DFT results

rhombohedral Pb4S4Se4Zn (R3m, No. 160) by PET-OMAD-S (machine-learned potential) → elastic tensor component C44 7.18 GPa
Si7C3Ge4 (R3m) by PET-OMat-S (machine-learned potential) → elastic tensor component C44 51.02 GPa, Poisson's ratio from the Hill-averaged bulk and shear moduli 0.270, Vickers hardness (empirical model) 7.825 GPa, longitudinal wave velocity of the polycrystalline aggregate 6.588 km s⁻¹, transverse wave speed cT in a polycrystalline solid 3.697 km s⁻¹, ΘD (elastic) 482.4 K